## the intermediate in the aqueous cleavage of the Ga-O bond of Ga(OH)F(H2O)-OGa(OH)2(H2O) (a cluster model of Ga2O3) by HCl, 3 further explicit waters, etchant at 1 mol/L, its parts already together, a path on which the metal first binds the new group; at this point: with the bond whole and a new group other than water on the metal
B3LYP-D4/C-PCM results
angle θ between the newly formed bond and the bond to the leaving group (LG): 89 degrees